Calculated properties

Compound; Space group; Case; Theory; Remark; Result
ThReB4; Cmmm; electron transport; HSE06 with spin–orbit coupling; -; "thermopower S with 1e+18 carriers/cm³ at 600 K -8 μV K⁻¹; thermopower S with 1e+19 carriers/cm³ at 600 K -8 μV K⁻¹; thermopower S with 1e+20 carriers/cm³ at 600 K -8 μV K⁻¹; thermopower S with 1e+21 carriers/cm³ at 600 K -7 μV K⁻¹"
zircon-type CaCrO4; -; electron transport; HSE06 with spin–orbit coupling; -; "thermopower S with 1e+18 carriers/cm³ at 600 K -622 μV K⁻¹; thermopower S with 1e+19 carriers/cm³ at 600 K -424 μV K⁻¹; thermopower S with 1e+20 carriers/cm³ at 600 K -232 μV K⁻¹; thermopower S with 1e+21 carriers/cm³ at 600 K -82 μV K⁻¹"
SrHfF6; P2_1/c; positive charge carriers (holes); HSE06 with spin–orbit coupling; The holes are so heavy that they may hop rather than move in bands, which the calculation assumes; "thermopower S with 1e+18 carriers/cm³ at 600 K 884 μV K⁻¹; thermopower S with 1e+19 carriers/cm³ at 600 K 686 μV K⁻¹; thermopower S with 1e+20 carriers/cm³ at 600 K 488 μV K⁻¹; thermopower S with 1e+21 carriers/cm³ at 600 K 290 μV K⁻¹"
SnGe3O8; Immm; positive charge carriers (holes); r²SCAN with spin–orbit coupling; -; "thermopower S with 1e+18 carriers/cm³ at 600 K 633 μV K⁻¹; thermopower S with 1e+19 carriers/cm³ at 600 K 435 μV K⁻¹; thermopower S with 1e+20 carriers/cm³ at 600 K 243 μV K⁻¹; thermopower S with 1e+21 carriers/cm³ at 600 K 93 μV K⁻¹"
double perovskite Ba2HoNbO6; -; positive charge carriers (holes); r²SCAN with spin–orbit coupling; -; "thermopower S with 1e+18 carriers/cm³ at 600 K 822 μV K⁻¹; thermopower S with 1e+19 carriers/cm³ at 600 K 624 μV K⁻¹; thermopower S with 1e+20 carriers/cm³ at 600 K 426 μV K⁻¹; thermopower S with 1e+21 carriers/cm³ at 600 K 229 μV K⁻¹"
AuSb2S2; P21/m; holes; r²SCAN with spin–orbit coupling; The undoped crystal's own electrons and holes change the coefficient by 10 μV/K or more up to 10²¹ per cm³ at 300 K, up to 10²¹ at 600 K and up to 10²¹ at 900 K, and the second set's often at heavier doping and lower temperature too. Those values hang on the overlap, and on giving electrons and holes the same relaxation time. r2SCAN can close a real gap. HSE06 gives these bands no gap; "thermopower S with 1e+18 carriers/cm³ at 600 K 5 μV K⁻¹; thermopower S with 1e+19 carriers/cm³ at 600 K 5 μV K⁻¹; thermopower S with 1e+20 carriers/cm³ at 600 K 5 μV K⁻¹; thermopower S with 1e+21 carriers/cm³ at 600 K 3 μV K⁻¹"
GeAsTe3; P-31m; electron transport; r²SCAN with spin–orbit coupling; The undoped crystal's own electrons and holes change the coefficient by 10 μV/K or more up to 10¹⁸ per cm³ at 600 K and up to 10¹⁹ at 900 K, and the second set's often at heavier doping and lower temperature too. Those values hang on the gap, and on giving electrons and holes the same relaxation time. r2SCAN usually makes a gap too narrow. HSE06 gives these bands a gap of 0.53 eV; "thermopower S with 1e+18 carriers/cm³ at 600 K -254 μV K⁻¹; thermopower S with 1e+19 carriers/cm³ at 600 K -251 μV K⁻¹; thermopower S with 1e+20 carriers/cm³ at 600 K -134 μV K⁻¹; thermopower S with 1e+21 carriers/cm³ at 600 K -68 μV K⁻¹"
pyrite-type MgTe2; Pa-3; positive charge carriers (holes); r²SCAN with spin–orbit coupling; -; "thermopower S with 1e+18 carriers/cm³ at 600 K 679 μV K⁻¹; thermopower S with 1e+19 carriers/cm³ at 600 K 480 μV K⁻¹; thermopower S with 1e+20 carriers/cm³ at 600 K 283 μV K⁻¹; thermopower S with 1e+21 carriers/cm³ at 600 K 98 μV K⁻¹"
Ag2HgSnTe2Se2; Fmm2; electrons; r²SCAN with spin–orbit coupling; The undoped crystal's own electrons and holes change the coefficient by 10 μV/K or more up to 10¹⁹ per cm³ at 300 K, up to 10¹⁹ at 600 K and up to 10²⁰ at 900 K, and the second set's often at heavier doping and lower temperature too. Those values hang on the overlap, and on giving electrons and holes the same relaxation time. r2SCAN can close a real gap. HSE06 gives these bands a gap of 0.12 eV; "thermopower S with 1e+18 carriers/cm³ at 600 K -40 μV K⁻¹; thermopower S with 1e+19 carriers/cm³ at 600 K -71 μV K⁻¹; thermopower S with 1e+20 carriers/cm³ at 600 K -89 μV K⁻¹"
KMgP; P4/nmm; positive charge carriers (holes); HSE06 with spin–orbit coupling; -; "thermopower S with 1e+18 carriers/cm³ at 600 K 728 μV K⁻¹; thermopower S with 1e+19 carriers/cm³ at 600 K 530 μV K⁻¹; thermopower S with 1e+20 carriers/cm³ at 600 K 334 μV K⁻¹; thermopower S with 1e+21 carriers/cm³ at 600 K 150 μV K⁻¹"
In3GaF6; Fmmm; holes; r²SCAN with spin–orbit coupling; The undoped crystal's own electrons and holes change the coefficient by 10 μV/K or more up to 10¹⁸ per cm³ at 900 K, and the second set's often at heavier doping and lower temperature too. Those values hang on the gap, and on giving electrons and holes the same relaxation time. r2SCAN usually makes a gap too narrow. HSE06 gives these bands a gap of 1.83 eV; "thermopower S with 1e+18 carriers/cm³ at 600 K 648 μV K⁻¹; thermopower S with 1e+19 carriers/cm³ at 600 K 450 μV K⁻¹; thermopower S with 1e+20 carriers/cm³ at 600 K 255 μV K⁻¹; thermopower S with 1e+21 carriers/cm³ at 600 K 96 μV K⁻¹"
KBPO4F; Cc; electrons; r²SCAN with spin–orbit coupling; -; "thermopower S with 1e+18 carriers/cm³ at 600 K -508 μV K⁻¹; thermopower S with 1e+19 carriers/cm³ at 600 K -312 μV K⁻¹; thermopower S with 1e+20 carriers/cm³ at 600 K -136 μV K⁻¹"